tetragonal Au$_{2}$HfZr in #99 was studied in MACE-MPA-0 (machine-learned potential), where its lowest optical phonon at the zone centre (negative if imaginary) equals 89.10 cm⁻¹.
Within DFT-PBEsol, monoclinic Cs$_{4}$Pt$_{2}$S$_{2}$SeTe in #8 (at 6 gigapascals) is found to have a lowest optical phonon at the zone centre (negative if imaginary) of 37.19 cm⁻¹.
Within GFN1-xTB (tight binding), Pb4SnTe5 in R-3m (-2% biaxial strain in the (0001) plane) is found to have a lowest optical phonon at the zone centre (negative if imaginary) of 48.00 cm⁻¹.
Y2ZnSi in Amm2 was studied in DFT-PBEsol, where its lowest optical phonon at the zone centre (negative if imaginary) equals 126.2 cm⁻¹, its electron-phonon coupling constant λ equals 0.412 and its electrons' mean free path at 300 K equals 2.586 nm.
Within hybrid DFT (HSE06), hexagonal Hf$_{5}$S$_{6}$Ti in #189 (under biaxial strain of +2% in the (0001) plane) is found to have a lowest optical phonon at the zone centre (negative if imaginary) of 123.8 cm⁻¹.
rhombohedral HfS$_{2}$ in #166 (at 1.5 gigapascals) was studied in rev-vdW-DF2, where its lowest optical phonon at the zone centre (negative if imaginary) equals 146.0 cm⁻¹.
monoclinic CdSe$_{2}$Te$_{2}$Zn$_{3}$ in #6 (under biaxial strain of -3.6% in the (010) plane) was studied in hybrid DFT (HSE06), where its lowest optical phonon at the zone centre (negative if imaginary) equals 38.54 cm⁻¹.
Within DFT-PBEsol, trigonal AlAs$_{3}$Ga$_{7}$N$_{5}$ in #156 is found to have a lowest optical phonon at the zone centre (negative if imaginary) of 44.01 cm⁻¹.